Computed values

vdW-DF-cx run on tetragonal Ni4SrP2 (P42/mnm, No. 136), (001) surface plane, 7.0 Å film (remark: doubtful: it includes the strain energy of another functional's geometry) finished: surface formation energy = 1.94 J m⁻²